Calculations on CdSn2O2BrCl (space group Cm) with r²SCAN+rVV10 yield a Cd 4d orbital occupancy per atom of 10, a Cd 4d-band center vs. VBM (occupied states) of -7.82 eV, a Sn 5s orbital occupancy per atom of 1.7, a Sn 5s-band center vs. VBM (occupied states) of -4.26 eV, a Sn 5p orbital occupancy per atom of 1.2 and a Sn 5p-band center vs. VBM (occupied states) of -2.94 eV.
With r²SCAN, we obtain for Mg4NbPd5 (space group P4/mmm) a Fermi-level density of states of 0.36 per eV per atom.
Calculations on RaAcAgTe3 (space group Cmcm) with r²SCAN+rVV10 yield an atomic volume of 37 Å³/atom.
With r²SCAN, we obtain for UNi2SiC (space group Cmcm) a principal component of the electric field gradient at the carbon site of -0.93 ×10²¹ V/m² and an EFG asymmetry parameter η at the C site of 0.90.
Calculations on AgCu3Pd4O12 (space group Im-3) with r²SCAN+U yield a max. atomic-sphere spin moment m_s of 0.43 Bohr magnetons.
With r²SCAN+U+rVV10, we obtain for KYCoBr6 (space group C2) an E_hull of 38 meV/atom and a crystal density of 3.77 g cm⁻³.
With r²SCAN, we obtain for Mg5Au4In (space group P4/mmm) a formation energy from the elements of -0.5 eV atom⁻¹.
With r²SCAN, we obtain for BaIn2Sn (space group P2_1/m) an average imaginary part of the interband relative permittivity (800–2500 nm) of 27.
Calculations on BaAlH5 (space group Pna2_1) with r²SCAN yield an avg. Bader charge (Ba) of 1.51 e, an avg. Bader charge (Al) of 2.34 e and an avg. Bader charge (H) of -0.77 e.
With r²SCAN, we obtain for TiTaWRh (space group P4mm) a principal component of the electric field gradient at the titanium site of 0.08 ×10²¹ V/m², an EFG asymmetry parameter η at the Ti site of 0.00, an abs(C_Q) for Ti of 0.464 MHz, a highest Ti NQR frequency of 0.100 MHz, a principal component of the electric field gradient at the tantalum site of 2.39 ×10²¹ V/m² and an EFG asymmetry parameter η at the Ta site of 0.00.
With r²SCAN+rVV10, we obtain for C24H20Cl2CuN4O4 (space group P-1) a valence-band hole effective mass at an angle of 2° to c of 17 m₀.
Calculations on C2H7O8P2Yb (space group P-1) with r²SCAN+rVV10 shifted to the HSE06 gap yield a refractive index at 589 nm at 31° to the c axis of 1.57, a RI (λ = 589 nm, close to the ac-plane normal) of 1.58 and a principal refractive index at 589 nm (37° from a) of 1.62.
Calculations on La6GaSn (space group P4/mmm) with r²SCAN yield an unscreened Drude plasma frequency ħω_p of 3.74 eV, a lowest volume plasmon energy E_p of 9.98 eV, a plasmonic quality factor −ε_1/ε_2 at 633 nm of 0.38, a solar absorptance of an opaque sample of 35 %, a visible light transmission (VLT) through a 10 nm film of 21 % and a hyperbolic bandwidth of 0.00 eV.
Calculations on La3RhSn3Ge2 (space group P-62m) with r²SCAN yield a Ge 4p projected DOS at the Fermi level (states/eV per Ge atom) of 0.51.
With r²SCAN+rVV10, we obtain for Ba3Pt2Sb3 (space group Cmcm) a ħω_p of 2.89 eV, an RMS Fermi velocity of 4.89 ×10⁵ m/s, a product of resistivity and mean free path of 30.0 ×10⁻¹⁶ Ω m², a minimum plasma energy ħω_p of 1.79 eV, a maximum plasma frequency of 3.83 eV and a product of bulk resistivity and mean free path (ρ_0λ) along the optimal axis of 17.8 ×10⁻¹⁶ Ω m².
With r²SCAN+rVV10, we obtain for YCuMnTe3 (space group Cmcm) an avg. Bader charge (Y) of 1.81 e, an avg. Bader charge (Cu) of -0.04 e, an avg. Bader charge (Mn) of 0.94 e and an avg. Bader charge (Te) of -0.90 e.
With r²SCAN+rVV10 shifted to the HSE06 gap, we obtain for C10H6O4 (space group Fdd2) an a-axis refractive index at 589 nm of 2.21, a refractive index n along [010] at λ = 589 nm of 1.96 and a refractive index n_c at 589 nm of 1.67.
With r²SCAN+U shifted to the HSE06 gap, we obtain for KFe(CO3)(PO4) (space group P2_1) a refractive index in the long-wavelength limit of 1.86, an optical dielectric constant of 3.47, a n(589 nm) of 2.02, a Δn (long-wavelength limit) of 0.502, a birefringence value (Δn) at λ = 589 nm of 1.088 and an energy at which direct absorption first reaches 1 per micrometre of 1.39 eV.
With r²SCAN+rVV10, we obtain for RuSe2 (space group C2/m) a Ru 4d projected DOS at the Fermi level (states/eV per Ru atom) of 0.051 and a Se 4p projected DOS at the Fermi level (states/eV per Se atom) of 0.037.
Calculations on Sr3CrV2O9 (space group P-3m1) with r²SCAN+U yield a Sr 4d projected DOS at the Fermi level (states/eV per Sr atom) of 0.018, a Cr 3d projected DOS at the Fermi level (states/eV per Cr atom) of 0.080, a V 3d projected DOS at the Fermi level (states/eV per V atom) of 1.03 and an O 2p projected DOS at the Fermi level (states/eV per O atom) of 0.064.
Calculations on SrGa2Si2 (space group P-3m1) with r²SCAN yield a small-sphere absorption in water over the 400–700 nm range of 8.2 μm²/μm³ and a small-sphere absorption in water over the 700–1350 nm range of 2.6 μm²/μm³.
With r²SCAN, we obtain for UCrC2 (space group Pnma) a shortest Cr–C distance of 2.05 angstrom and a shortest U–C distance of 2.35 angstrom.
Calculations on Y6CoSe5 (space group C2/m) with r²SCAN yield a formation energy from the elements of -1.7 eV atom⁻¹.
With r²SCAN with spin–orbit coupling, we obtain for C14H15NO2S2 (space group P21) a SOC-induced valence-band spin splitting of 0.00 meV and a spin-splitting energy ΔE (CB) of 0.00 meV.
With r²SCAN+rVV10, we obtain for C5H5CuN3O5 (space group Pnma) a B_0 of 34 GPa.
With r²SCAN, we obtain for AgAu4 (space group I4/m) a mean Ag Bader volume of 15.2 Å^3 and a mean Au Bader volume of 18.1 Å^3.
Calculations on Cs3Sc2As3 (space group P2_1/m) with r²SCAN+rVV10 yield a m*_DOS (electrons) of 2.7 m₀, a conduction band effective density of states N_c at 300 K of 1.1e+20 cm^-3, an E_CB2 − E_CB1 of 0.51 eV, an effective mass of a hole (m*_h) of 0.80 m₀, a density of states effective mass of holes of 0.79 m₀ and a VB effective density of states at 300 K of 1.8e+19 cm^-3.
Calculations on FeF2·2H2O (space group C2/m) with r²SCAN+U+rVV10 yield a F 2p orbital occupancy per atom of 5.7 and a F 2p-band center vs. VBM (occupied states) of -5.23 eV.
With r²SCAN, we obtain for AgGa2Sn (space group C2/c) a shortest Ga–Ga distance of 2.67 angstrom, a shortest Ag–Ga distance of 2.69 angstrom and a shortest Ga–Sn distance of 2.88 angstrom.
With r²SCAN, we obtain for La2MgPd3Al4 (space group P-4m2) a ħω_p of 4.00 eV, an RMS Fermi velocity of 4.14 ×10⁵ m/s, a product of resistivity and mean free path of 13.7 ×10⁻¹⁶ Ω m², a minimum plasma energy ħω_p of 2.42 eV, a maximum plasma frequency of 4.59 eV and a product of bulk resistivity and mean free path (ρ_0λ) along the optimal axis of 10.5 ×10⁻¹⁶ Ω m².
Calculations on Mg2BN2Br (space group C2/c) with r²SCAN with spin–orbit coupling yield a SOC-induced valence-band spin splitting of 0.00 meV, a valence-band spin-splitting coefficient α of 0.00 eV Å, a spin-splitting energy ΔE (CB) of 0.00 meV and a coefficient α of the linear-in-k spin splitting in the conduction band of 0.00 eV Å.
Calculations on Fe2Co (space group Cmcm) with r²SCAN yield a shear modulus of elasticity of 107 GPa, an E-modulus of 271 GPa, a Poisson's coefficient ν of 0.27, a crystal density of 8.22 g cm⁻³, a K of 193 GPa and an A_U of 0.52.